Crystal & Symmetry & Case & Functional & Remark & Result \\
\hline
gas-phase EI fragmentation pathway VO(NH2)3 + e⁻ → [VO(NH2)2]⁺ + NH2 + 2e⁻ & - & - & B2GP-PLYP-D3(BJ)//ωB97X-D3(BJ) & not checked against measurements & E_th (thermochemical, 0 K) 10.73 eV \\
gaseous IrF2Cl2⁺ & - & singlet, cation of: dichlorodifluoroiridium & ωB97M-V//ωB97X-D3(BJ) & a ground state's spin is unsure & singlet–triplet electronic energy gap (E_T − E_S) 0.02 eV; E_el(S = 2) − E_el(S = 0) 0.36 eV \\
trivalent Si center back-bonded to two N atoms and one O atom near the Si(001)/Si4O5N2 interface & - & 4.1 Å into the amorphous Si4O5N2 from interface 1, total charge 0, reaction: Si-Cl + H2O → Si-OH + HCl & RPBE & one path at one site in one model; an end point may not be fully relaxed; the path dips below its start; not checked against measurements & E_IS − [E(neutral passivated site) + E(H2O, gas)] 0.46 eV \\
gas-phase dissociation InMe2I⁻ → InMeI⁻ + CH3 & - & - & ωB97M-V//ωB97X-D3(BJ) & not checked against measurements & D(0 K) 1.39 eV \\
polar o-Hf0.5Zr0.5O2 with 3.12% of the cations replaced by Sr and 1.56% of the O sites left vacant as compensation & - & single-domain (111) epitaxial film at -1% in-plane biaxial strain, single Zr16Hf15SrO63 SQS, 1 ∥ long axis, 3 ∥ polarization defined relative to the fluorite phase & LDA & not checked against measurements & substrate-clamped piezoelectric constant d33,f in the out-of-plane direction -2.92 pm/V \\
pair of neutral Li and Ge atoms in vacuum & - & ΔE = E_pair − ΣE_atom, lowest electronic state identified & scalar-relativistic MP2 & not checked against measurements & interaction potential at an internuclear distance of 0.7 Å 79.05 eV; interaction potential at an internuclear distance of 0.8 Å 48.76 eV; interaction potential at an internuclear distance of 0.9 Å 31.36 eV; interaction potential at an internuclear distance of 1 Å 20.97 eV; interaction potential at an internuclear distance of 1.1 Å 14.44 eV; interaction potential at an internuclear distance of 1.2 Å 10.13 eV \\
polar orthorhombic (Pca21) Hf0.5Zr0.5O2 with Al on 6.25% of the cation sites and compensating vacancies on 1.56% of the O sites & - & (001) film at -1% biaxial strain, one quasi-random Hf15Zr15Al2O63 cell & LDA & not checked against measurements & unit-cell parameter a 5.127 angstrom; b-axis lattice constant 4.928 angstrom; c-axis lattice constant 5.036 angstrom \\
V_In with 2 added H near the a-HfO2/a-In3GaZn2O8 interface & - & 3.2 Å deep in a-In3GaZn2O8, measured from interface 1 & HSE & one site in one model; a metastable level; the glass itself may hold the carrier; the passivant doesn't stay bonded at the defect; this method missed its lab check & (+1/0) charge transition level above the VBM of amorphous In3GaZn2O8 1.26 eV \\
clean ruthenium (0001) surface & - & reaction Hf(MeCp)2Me(OMe) → Hf(MeCp)2(OMe)* + Me* (Hf(MeCp)2Me(OMe) = methoxo(methyl)bis(methylcyclopentadienyl)hafnium) at a full inhibitor layer of acetylacetone (enol) (bound by Hacac → C5H7O2* + ½ H2; 2.5 per nm²), 1.57 nm² slab cell, gas phase at 10 Pa & transition-state theory on rev-vdW-DF2//r2SCAN+rVV10 & not checked against measurements; from a constrained structure, not a true saddle; the product can fall back, so it assumes a further step that takes 1 s; with estimated vibrations & log10 of net reaction events per site per second at 150 °C, disregarding competing reactions -11.3; log10 of net reaction events per site per second at 250 °C, disregarding competing reactions -12.6; log10 of net reaction events per site per second at 350 °C, disregarding competing reactions -13.4 \\
hydrogen-passivated (2×1) reconstruction of the germanium (001) surface, outside the reaction site & - & reaction Si2H6(g) → Si2H5* + H* (dissociative adsorption) at the two atoms of one dimer (bare Ge and bare Ge), in-plane supercell area 2.56 nm² & RPBE//r2SCAN+rVV10 & r2SCAN+rVV10 missed its lab check on barriers & E_a (relative to the adsorbed state) 0.40 eV; E_TS − E(separated reactants) 0.67 eV; barrier for the reverse reaction 1.57 eV; overall energy barrier (largest rise from any state to a later one) 0.67 eV \\
diamond cubic Si & No. 227 & hydrogen in an interstitial position adjacent to a substitutional zinc atom, M_tot = 1 μ_B at q = 0, M_tot = 0 μ_B at q = -1 & DD-r2SCAN & the carrier changes its orbital on the way; from an extrapolated curve; such barriers missed their lab check, and real ones can be far lower & classical barrier to electron trapping by the defect in charge state 0, from configuration-coordinate curves 0.86 eV; Marcus electron-capture barrier, q = 0 1.27 eV; non-radiative hole-capture barrier by Marcus theory, starting from charge state -1 0.04 eV \\
the gas-phase reaction GaI → Ga + I & - & - & PBE0-D3(BJ) & - & d(Ga-I) to the leaving ligand in the reactant 2.590 angstrom; Σ(Wiberg-Mayer bond orders) to the leaving ligand 1.25; k_rel (relaxed force constant) of the bond undergoing dissociation 119 N/m; sum of Bader atomic charges over the leaving ligand in the reactant -0.55 e; vertical electronic dissociation energy (unrelaxed fragments) 369 kJ/mol \\
Si27C18O45H54 model of organosilicate glass (SiCOH) with a methyl-to-silicon ratio of 2:3 & - & reaction Si-CH3 + H2O → Si-OH + CH4 of one molecule with one Si-CH3 bond, site selected as typical, Si–C distance 1.83 Å, first shell of 3 O and 1 C for the attacked Si, 3 H and 1 Si for the leaving C, Si–C–neighbor angles 108°, 111°, 113° & r2SCAN on r2SCAN+rVV10 geometries & barely checked against measurements; the glass is a bond-switching model; probably about 0.2 eV too low, to judge by coupled cluster on molecules & TS energy (relative to the isolated molecule and bare glass) 1.96 eV; activation energy relative to the molecule's lowest-energy state next to the bond 2.27 eV \\
gas-phase reaction Ni(CH2CHCH2)Cp → NiCp + CH2CHCH2 & - & - & r2SCAN+rVV10//PBE0-D3(BJ) & not checked against measurements & enthalpy of reaction at 298 K 349.9 kJ/mol \\
gas-phase dissociative ionization e⁻ + GaCl2(OSiMe3) → GaCl(OSiMe3) + Cl⁺ + 2 e⁻ & - & - & B2GP-PLYP-D3(BJ)//ωB97X-D3(BJ) & not checked against measurements & E_th (thermochemical, 0 K) 17.09 eV \\
amorphous InGaZnO4 with 6.9 OH groups/nm² & - & O atom (in C3H8AlO2; bonded to C and Al, and to Ga of the surface) of the adsorbed product of the step O-AlMe(OiPr)* + H2O → O-Al(OH)(OiPr)* + CH4 (earlier: AlMe2(OiPr) monomer binds at O-H and loses Me as CH4), adsorbate coverage of 0.86 per nm² & HSE06 ΔSCF on r2SCAN+rVV10 geometries & its lab check passed, but had no case like this; one small patch, and a learned potential made the glass; the surface is metastable, as it has a lower form; the product may have lower forms & binding energy E_b of the oxygen 1s level with respect to the vacuum level of the surface without adsorbates (calibrated to one measured line) 537.12 eV; oxygen 1s core-electron binding energy shift (ΔCEBE) from the same level in the substrate 2.58 eV \\
one silicon atom incorporated on the iridium sublattice of IrAl at 4.4 Å below the Al/Ir-terminated (110) face & - & - & rev-vdW-DF2 & this method missed its lab check on pure metals & E_f(Si_Ir) with respect to solid Si and Ir 2.97 eV \\
aqueous conversion of [Cu(C3H4N2)(H2O)4]²⁺ (square pyramidal, doublet, ligand bound by 1 ring N, protonated at ring N) to [Cu(C3H4N2)(H2O)5]²⁺ (octahedral, doublet, ligand bound by 1 ring N, protonated at ring N) & - & balanced by liquid water; ligand, in any protonation state: imidazole & r2SCAN-D4/SMD//B3LYP-D4 with no outer waters & not checked against measurements & standard free energy change ΔG° at 25 °C -0.7 kJ/mol \\
Cu self-diffusion along the coincidence interface of Cu(111) with two sheets of 2H-MoS2 & - & 19:12 coincidence cell, rotation angle 6.6°, MoS2 strained by -0.2% and -0.2% & r2SCAN+rVV10 & the same calculation in r2SCAN missed its lab check; an idealized interface & formation energy of a Cu vacancy, E_f^vac 0.38 eV; SIA formation energy of Cu 1.54 eV \\
6-atom Mo cluster on the Rh(111) surface & - & most stable structure located, not reacted with the substrate & r2SCAN+rVV10 & this method missed its lab check; the program warned about an electronic state; the slab's magnetism may be an artefact & E_b/n relative to isolated adatoms (positive = attractive) 0.45 eV; energy to remove one atom from the cluster as an isolated adatom 0.59 eV; formation energy per atom relative to the bulk metal 1.01 eV; E_b/n relative to isolated gas-phase atoms (positive = bound) 4.98 eV; energy to split into supported clusters of 3 and 3 atoms 0.70 eV \\
Al2O3 film on the In0.5Ga0.5As(110) substrate & - & model's 24 In atoms bonded to four As in the In0.5Ga0.5As in a stack & PBEsol on HSE06 geometries & atoms' shifts narrowly missed their lab check; one small model of the interface; the alloy is an ordered stand-in & mean initial-state In 3d binding energy shift relative to the average in the In0.5Ga0.5As interior 0.01 eV; minimum initial-state ΔBE(In 3d) vs. mean line in the In0.5Ga0.5As interior -0.20 eV; maximum initial-state In 3d binding energy shift relative to the average line inside the In0.5Ga0.5As 0.17 eV \\
MnP-type NiSi(010) under a monolayer of hexagonal BN & - & periodic surface cell of 114 Å² & r²SCAN & not checked against measurements & k∥-conserving fraction of electron reflection 1; share of reflected electrons that change band 0.19 \\
Ti & P63/mmc & Ge on Ti's site at the I2 stacking fault on (0001) & PBEsol on r2SCAN geometries & not checked against measurements & E_seg at the site nearest the fault plane, negative for binding -0.313 eV \\
aqueous Si-N acid hydrolysis of Si(NH2)2F-NHSiH3 (SiN cluster model) with H3O⁺ & - & no further explicit waters, etchant at 1 mol/L, associative path & ωB97M-V/C-PCM//B3LYP-D4 & this method missed its lab check; the change with temperature is unreliable; probably overstates the barrier, as another protonated group would leave first; a lower path may exist; with so few waters the separated reactants lie too high, so the etchant seems too reactive; ωB97M-V's Si-N barriers are far below those from measured etch rates & base-10 logarithm of the per-bond Eyring rate in s⁻¹ at 80 °C and an etchant concentration of 1 mol L⁻¹ -6.4; base-10 logarithm of the per-bond Eyring rate in s⁻¹ at 160 °C and an etchant concentration of 1 mol L⁻¹ -2.8 \\